Computed values

- zinc blende gallium antimonide (space group F-43m), potassium interstitial (K_i): DD-RSH-CAM + a hydrogenic model with r2SCAN's band mass (remark: an unsure finite-size correction; a lower state may be missing; spin-orbit coupling matters here, and is left out; this method missed its lab check) ε(1+/0) − Ev 1.01 eV, Ec − ε(1+/0) 0.00 eV
- hexagonal gallium nitride, defect pair of zinc substituting for gallium and zinc substituting for gallium (Zn_Ga–Zn_Ga), minimum-energy configuration at every charge state: HSE (remark: the pair may not be bound; its two charges lie on unlike sites or axes; not checked against measurements) ε(1-/2-) − Ev 1.17 eV, pressure dependence of the (-1/-2) level above EV, d(ET − EV)/dP 5 meV/GPa, pressure coefficient of the energy separation from the (-1/-2) level up to the CBM 33 meV/GPa
- ordered ZnSe0.25S0.75 (space group P-43m), iron interstitial (Fe_i), ordered alloy: DD-RSH-CAM (remark: a lower state may be missing; less sure for a partly filled d or f shell; this method missed its lab check) ε(2+/1+) − Ev 2.45 eV, Ec − ε(2+/1+) 1.25 eV
- ordered Ga0.875Al0.125As (space group F-43m), tin substituting for gallium (Sn_Ga), ordered-alloy cell, site 4a, As coordination number 4, mean interatomic distance to these As atoms 2.46 Å: DD-RSH-CAM + a hydrogenic model with r2SCAN's band mass (remark: spin-orbit coupling matters here, and is left out; this method missed its lab check) ε(1+/0) − Ev 1.71 eV, Ec − ε(1+/0) 0.00 eV
- α-Al2O3 (space group R-3c), C on O's site next to Ca on Al's site, in its lowest form at each charge: DD-r2SCAN (remark: its two charges lie on unlike sites or axes; not checked against measurements) ε(1+/1-) − Ev 4.81 eV, pressure dependence of the (+1/-1) level above EV, d(ET − EV)/dP -1 meV/GPa, pressure coefficient of the energy separation from the (+1/-1) level up to the CBM 51 meV/GPa
- ordered Hf0.5Zr0.5O2 (space group Cmmm), rhenium substituting for zirconium (Re_Zr): r2SCAN with HSE06 band edges (remark: spin-orbit coupling matters here, and is left out; less sure for a partly filled d or f shell; the host's gap may be too narrow) ε(3+/2+) − Ev 1.70 eV, Ec − ε(3+/2+) 3.59 eV, ε(2+/1+) − Ev 2.17 eV, Ec − ε(2+/1+) 3.12 eV, ε(1+/0) − Ev 2.48 eV, Ec − ε(1+/0) 2.82 eV
- Al replacing one Sn atom in isolated 1L puckered SnSe: r2SCAN+rVV10 + spin-orbit coupling (remark: the same atoms are lower as another defect; such values missed their lab check) ε(0/1-) − Ev 1.03 eV, Ec − ε(0/1-) 0.27 eV, ε(0/-1) − E_vac -3.61 eV
- 4H-silicon carbide (space group P6_3mc), defect pair of a silicon monovacancy and an oxygen interstitial (V_Si–O_i), at the k site of the Si sublattice, magnetization 1 μB (charge state -1) and 0 μB (charge state -2), metastable geometry in charge state -1: HISS (remark: the same atoms are lower as another defect; this method missed its lab check) ε(1-/2-) − Ev 3.00 eV, Ec − ε(1-/2-) 0.68 eV
- osmium atom replacing molybdenum in a free-standing 2H-MoSe2 monolayer: HSE (remark: a charge is only barely stable; such values missed their lab check) ε(0/1-) − Ev 1.86 eV, Ec − ε(0/1-) 0.12 eV, ε(0/-1) − E_vac -3.87 eV
- m-zirconia, nickel substituting for zirconium (Ni_Zr), total magnetic moment 1 μB for q = -1 and 2 μB for q = -2: r²SCAN (remark: this method missed its lab check) ε(1-/2-) − Ev 1.18 eV, Ec − ε(1-/2-) 2.97 eV
- an extra Mo atom in amorphous Zr2Al2O7, mean over cells' lowest sites: HSE06 on r2SCAN geometries (remark: not checked against measurements; a learned potential made the glass) ε(5+/4+) − Ev 1.88 eV
- ordered AlSb0.75As0.25 (space group P-43m), hydrogen substituting for antimony (H_Sb), ordered alloy: DD-RSH-CAM (remark: spin-orbit coupling matters here, and is left out) ε(2+/0) − Ev 0.34 eV, Ec − ε(2+/0) 1.14 eV